Calculated properties

1. α-quartz SiO2, S dopant on an O site next to a S dopant on an O site (S(O)–S(O)), charge +2, atom: S with 1 S at 2.13 Å and 2 Si at 2.21 to 2.32 Å, part of the defect: PBEsol ΔSCF on r²SCAN geometries (remark: such values missed their lab check, which had only other elements; less sure, as charge may have moved towards the hole) ΔE_B(S 2p) relative to S_O (q = 0) 3.95 eV
2. 2H-WS2 (P63/mmc), Se on S's site, 2H polytype, at the measured lattice, charge 0, atom: S with 3 W at 2.40 Å, 3.4 Å from the defect: PBEsol ΔSCF on r²SCAN geometries (remark: such values missed their lab check, which had only other elements) S 2p BE shift vs. pristine crystal 0.03 eV